We ran rVV10 on BaPbI (R-3m) and found that its heat of formation is -1.28 eV/atom. We ran rev-vdW-DF2 on Sn2SiGe3 (Imm2) (remark: doubtful: it includes the strain energy of another functional's geometry) and found that its heat of formation is 0.11 eV/atom. We ran HSE06 hybrid DFT on TaIr7 (Fm-3m) and found that its heat of formation is -0.36 eV/atom. We ran HSE06 hybrid DFT on Ir4P4TeS3 (R3) and found that its heat of formation is -0.81 eV/atom.